Computed values

- Pm5Si3 [I4/mcm]: r2SCAN (remark: 4f moments left out; the magnetic order is undecided) max. atomic moment 0.29 μ_B, Js 0.02 T, unsigned degree of spin polarisation at EF 0.00 %, lowest energy among non-FM spin configurations, referenced to FM -6 meV per magnetic atom
- (102)-oriented tetragonal CaPd2As2 surface [#139]: r2SCAN workfunction 3.66 eV